First-principles data

compound & symmetry & system & experiment & method & remark & result \\
\hline
(11-20)-oriented HgCd2S3 surface & #156 & 4.1 Å film & - & GGA-PBEsol & - & electron affinity χ 4.04 eV \\
Rh2Mg & #194 & - & - & PET-OMAD-S (machine-learned potential) & - & polycrystalline shear modulus in the Voigt-Reuss-Hill approximation 53.15 GPa; E_Hill 144.5 GPa; elastic tensor component C11 280.4 GPa; elastic tensor component C12 133.9 GPa; elastic tensor component C13 108.6 GPa; elastic tensor component C33 282.2 GPa \\
Zn3SbI3 & #6 & neutral Zn-on-Sb antisite, 28-atom cell & - & GGA-PBEsol & - & average nearest-neighbor outward relaxation at the defect site -0.413 Å; largest displacement of a host atom 2.296 Å \\
Ir2MoTa & #123 & Pt substituting for Ir, 1 in 16 & - & r2SCAN meta-GGA & - & electronic DOS in a window of about ±0.4 eV centered on the Fermi energy 0.687 states/eV per atom \\
Fe2RuBa3O9 & #164 & - & - & SevenNet-0 (machine-learned potential) & - & elastic tensor component C44 34.44 GPa; isotropic Poisson ratio (VRH) 0.337; longitudinal sound speed in the polycrystalline material 5.161 km s⁻¹; polycrystalline shear wave velocity 2.560 km s⁻¹; ΘD (elastic) 358.9 K \\
Al2Ni & - & (100)-cut slab, about 8 Å thick ({100} on the underlying tetragonal axes), with In for the outermost Al & - & optB88-vdW & doubtful & electronic DOS in a window of about ±0.2 eV centered on the Fermi energy 0.366 states/eV per atom \\
Nb3V2C2N3 & P3m1 & neutral N vacancy (next to 3 Nb and 3 V), 40-atom cell & - & GGA-PBEsol & - & electronic DOS in a window of about ±0.4 eV centered on the Fermi energy 0.518 states/eV per atom \\
Pt12ScY3 & #123 & Zr substituting for Y (site 2 of 2), 1 in 6 & - & vdW-DF2 & - & electronic DOS in a window of about ±0.4 eV centered on the Fermi energy 0.605 states/eV per atom \\
huanzalaite (magnesium tungsten oxide) & - & Sb substituting for W, 1 in 4 & undoped MgWO4 (wolframite, P2/c): band gap 4.06 eV (direct, optical absorption) & vdW-DF-cx & - & theoretical largest spacing between adjacent energy levels near the Fermi level 2.875 eV; theoretical occupied-unoccupied gap 0.000 eV \\
(110)-oriented AuPd4Nb5 surface & #123 & 3.9 Å film & - & HISS & - & electronic DOS in a window of about ±0.2 eV centered on the Fermi energy 0.801 states/eV per atom \\
Ga3Al3P5As & P2 & neutral P-on-Al antisite (next to 1 As and 3 P), 24-atom cell & - & HSE06 hybrid DFT & doubtful & theoretical largest spacing between adjacent energy levels near the Fermi level 0.765 eV; total spin moment per cell 0.250 μ_B; maximum local spin moment 0.040 μ_B \\
(110)-oriented FeMoV2 surface & #225 & 6.2 Å film & - & r2SCAN meta-GGA & - & ⟨dNN⟩ 2.481 Å; height difference between the highest and lowest nuclei in the film 4.193 Å; minimum nearest-neighbour distance 2.429 Å \\
Bi4Y5S & #87 & - & - & GGA-PBEsol & - & formation energy from the elements -1.15 eV atom⁻¹ \\
CoLaSi3 & #107 & - & - & WC & - & theoretical band-gap energy 0.00 eV \\
Co5Ir2 & #12 & - & - & r2SCAN meta-GGA & - & mean atomic volume 12.2 Å³ per atom \\
(001)-oriented SnSrF6 surface & #225 & 4.4 Å film & - & HSE06 hybrid DFT & - & electron affinity χ 2.59 eV \\
ThPo2Br2 & C2/m & - & - & GGA-PBEsol & - & electronic DOS in a window of about ±0.2 eV centered on the Fermi energy 0.203 states/eV per atom \\
Ga5CuFeBa & #12 & - & - & HSE06 hybrid DFT & - & electronic DOS in a window of about ±0.4 eV centered on the Fermi energy 0.296 states/eV per atom; spin polarization P close to the Fermi level -7.03 %; maximum local spin moment 2.828 μ_B \\
Co2Te2ClBr & Pmm2 & sheet, 1 layer & - & rVV10 & - & net magnetization 0.04 μB/atom \\
Co2Pd6Ni & Fmmm & (001) surface, 11.4 Å film & - & GGA-PBEsol & - & ⟨dNN⟩ 2.523 Å; height difference between the highest and lowest nuclei in the film 9.580 Å; minimum nearest-neighbour distance 2.464 Å \\
AuCuRb2Cl2Br4 & #139 & - & - & PET-MAD-S 1.6 (machine-learned potential) & - & mean atomic volume 30.0 Å³ per atom \\
(110)-oriented Rb4CsBr5 surface & #139 & 6.9 Å film & - & vdW-DF-C09 & - & IP 5.53 eV \\
C15 Co2Ti & - & Hf substituting for Co, 1 in 16 & - & r2SCAN meta-GGA & - & substitution energy E_sub 0.94 eV \\
In3Pt2RhLa3 & #157 & - & - & mBEEF & - & electronic DOS in a window of about ±0.4 eV centered on the Fermi energy 0.689 states/eV per atom \\